DFT-r2SCAN gives Ra2SiO4 (space group P-3m1) an energy of formation of -3.1 eV/atom.
r2SCAN+rVV10 predicts that CdInGaTe4 (space group I-4) has a calculated band gap of 1.5 eV.
DFT-PBE gives ilmenite-type LiAsO3 (space group R-3) a calculated least direct gap of 3.69 eV.
DFT-PBE predicts that tolovkite (IrSSb) has a net moment of 0.0 μB/atom.
DFT-HSE06 predicts that AgAl$_3$Te$_5$ (space group P-4, #81) has a calculated least direct gap of 1.49 eV.
r2SCANh gives Ba$_2$ClH$_3$ (space group P-3m1, #164) a volume of 21 Å³/atom.
DFT-r2SCAN predicts that Fe$_4$HfSi$_2$ (space group P4$_2$/mnm, #136) (NSP calculation) has a density of 8.96 g/cm³, a cohesive energy of 5.06 eV/atom and a states at Fermi level of 1.202 per eV per atom.
r2SCAN+rVV10 gives CuHgITe (space group Pmc2$_1$, #26) a volume of 31 Å³/atom.
r2SCAN+U predicts that F$_{11}$Fe$_2$Rb$_7$ (space group I4/mmm, #139) (remark: the magnetic order is undecided) has a net moment of 0.0 μB/atom.
DFT-r2SCAN gives ScNiGeH (space group P4/nmm) a largest atomic moment of 0.45 μB, a magnetisation of 0.14 T, a size of the spin polarisation at Fermi level of 7 % and a lead of parallel spins over the best other order of 4 meV per magnetic atom.
r2SCAN+rVV10 predicts that FeTiS2 (space group P-3m1) has a largest atomic moment of 2.98 μB, a magnetisation of 0.44 T, a size of the spin polarisation at Fermi level of 65 % and a lead of parallel spins over the best other order of 22 meV per magnetic atom.
DFT-PBE predicts that LaNi (space group Cmcm, #63) has a volume of 23 Å³/atom.